Q: What does SOGGA11 give for a neutral S antisite on the Pt site (SPt) in PtSTe (C2/m) (36-atom cell)?
A: The density of states within about 0.4 eV of the Fermi level is 0.316 states/eV per atom.

Task: estimate the r²SCAN result for MoTi4HfN6 (C2/m).
Answer: density of states within about 0.4 eV of the Fermi level 0.397 states/eV per atom